DFT results

Crystal & Space group & System & Method & Remark & Result \\
\hline
4H-SiC & P63mc & O on C's site next to Sc on Si's site, in its lowest form at each charge & DFT-r2SCAN & not checked against measurements & relaxation volume of the defect with charge -1, electron chemical potential at the VBM 11.1 Å³; charge-state -1 relaxation volume, Fermi level pinned to the conduction band edge 10.8 Å³; change in formation energy per unit tensile biaxial strain in the (001) plane for charge state -1 with the Fermi level at the valence band maximum -178 meV/%; strain sensitivity of the defect formation energy under [100] uniaxial tensile stress, signed minimum over orientations (q = -1, Fermi level at VBM) -93 meV/%; max. dE_f/dε over orientations (uniaxial stress ∥ [100], tensile ε > 0, q = -1, E$_{F}$ = E$_{VBM}$) -28 meV/% \\
monoclinic hafnia & - & F$_{O}$–Sc$_{Hf}$ pair, ground-state configuration in each charge state & DD-r2SCAN & not checked against measurements & relaxation volume of the defect with charge -1, electron chemical potential at the VBM 4.1 Å³; charge-state -1 relaxation volume, Fermi level pinned to the conduction band edge 2.8 Å³ \\
tungsten (W) & Pm-3n & I bound to a monovacancy, energetically preferred W site, 14 W in the coordination shell of I & DFT-r2SCAN & rough, from a coarse k-mesh & Ω$_{rel}$ 4.1 Å³ \\
C-type yttria & - & Al$_{Y}$–O$_{i}$ pair, ground-state configuration in each charge state & DFT-r2SCAN & not checked against measurements & relaxation volume of the defect with charge -2, electron chemical potential at the VBM 6.4 Å³; charge-state -2 relaxation volume, Fermi level pinned to the conduction band edge -2.3 Å³; minimum dE_f/dε over defect orientations for biaxial tensile strain in the (001) plane, q = -2, E$_{F}$ at the VBM -83 meV/%; max. slope of formation energy vs. (001) biaxial tensile strain across orientational variants of the defect, q = -2, E$_{F}$ = VBM -41 meV/%; strain sensitivity of the defect formation energy under [110] uniaxial tensile stress, signed minimum over orientations (q = -2, Fermi level at VBM) -91 meV/%; max. dE_f/dε over orientations (uniaxial stress ∥ [110], tensile ε > 0, q = -2, E$_{F}$ = E$_{VBM}$) 45 meV/% \\
carbon (C) & Fd-3m & S$_{C}$–V$_{C}$ pair, at the lowest point of the migration energy curve & DFT-r2SCAN & this method missed its lab check & relaxation volume of the defect with charge 0 1.4 Å³ \\
wurtzite ZnO & P63mc & Ag on Zn's site next to In on Zn's site, in its lowest form at each charge & DD-r2SCAN & not checked against measurements & relaxation volume of the defect with charge +1, electron chemical potential at the VBM 14.3 Å³; charge-state +1 relaxation volume, Fermi level pinned to the conduction band edge 16.8 Å³; change in formation energy per unit tensile biaxial strain in the (001) plane for charge state +1 with the Fermi level at the valence band maximum -215 meV/%; strain sensitivity of the defect formation energy under [100] uniaxial tensile stress, signed minimum over orientations (q = +1, Fermi level at VBM) -94 meV/%; max. dE_f/dε over orientations (uniaxial stress ∥ [100], tensile ε > 0, q = +1, E$_{F}$ = E$_{VBM}$) -37 meV/% \\
aluminum nitride (AlN) & - & O$_{N}$–Sc$_{Al}$ pair, ground-state configuration in each charge state & DFT-r2SCAN & not checked against measurements & relaxation volume of the defect with charge +1, electron chemical potential at the VBM 5.7 Å³; charge-state +1 relaxation volume, Fermi level pinned to the conduction band edge 12.4 Å³; change in formation energy per unit tensile biaxial strain in the (001) plane for charge state +1 with the Fermi level at the valence band maximum -71 meV/%; strain sensitivity of the defect formation energy under [100] uniaxial tensile stress, signed minimum over orientations (q = +1, Fermi level at VBM) -36 meV/%; max. dE_f/dε over orientations (uniaxial stress ∥ [100], tensile ε > 0, q = +1, E$_{F}$ = E$_{VBM}$) -5 meV/% \\
α-quartz GeO2 & P3121 & Al on Ge's site next to a vacancy of O, in its lowest form at each charge & DFT-r2SCAN & not checked against measurements & relaxation volume of the defect with charge +1, electron chemical potential at the VBM -8.2 Å³; charge-state +1 relaxation volume, Fermi level pinned to the conduction band edge -1.6 Å³; change in formation energy per unit tensile biaxial strain in the (001) plane for charge state +1 with the Fermi level at the valence band maximum 62 meV/%; strain sensitivity of the defect formation energy under [100] uniaxial tensile stress, signed minimum over orientations (q = +1, Fermi level at VBM) -64 meV/%; max. dE_f/dε over orientations (uniaxial stress ∥ [100], tensile ε > 0, q = +1, E$_{F}$ = E$_{VBM}$) 83 meV/% \\
alpha-aluminum oxide & - & Ga$_{Al}$–O$_{i}$ pair, ground-state configuration in each charge state & DFT-r2SCAN & not checked against measurements & relaxation volume of the defect with charge +1, electron chemical potential at the VBM 12.6 Å³; charge-state +1 relaxation volume, Fermi level pinned to the conduction band edge 20.5 Å³ \\
Si2N2O & Cmc21 & C on N's site next to N on O's site, in its lowest form at each charge & DFT-r2SCAN & not checked against measurements & relaxation volume of the defect with charge 0 0.5 Å³; rate of change of formation energy with (001) in-plane biaxial tensile strain at charge 0 74 meV/%; ∂E$_{form}$/∂ε for [100] uniaxial loading with free lateral relaxation, tensile strain positive, charge 0 99 meV/% \\
titanium disilicide (TiSi$_{2}$) & Fddd & S substituting for Ti in an off-center position, a shortest, b intermediate, c longest & DFT-r2SCAN & only metastable, as the same atoms are lower as a pair & relaxation volume in a 192-site supercell 9.8 Å³; minimum interatomic distance between the defect atom and Si 2.15 angstrom; Bader charge of the S defect atom -1.48 e \\
c-boron arsenide & - & Be$_{B}$–C$_{As}$ pair, ground-state configuration in each charge state & DD-r2SCAN & the pair may not be bound; not checked against measurements & relaxation volume of the defect with charge -2, electron chemical potential at the VBM -10.5 Å³; charge-state -2 relaxation volume, Fermi level pinned to the conduction band edge -8.4 Å³; change in formation energy per unit tensile biaxial strain in the (001) plane for charge state -2 with the Fermi level at the valence band maximum 146 meV/%; strain sensitivity of the defect formation energy under [110] uniaxial tensile stress, signed minimum over orientations (q = -2, Fermi level at VBM) 61 meV/%; max. dE_f/dε over orientations (uniaxial stress ∥ [110], tensile ε > 0, q = -2, E$_{F}$ = E$_{VBM}$) 83 meV/% \\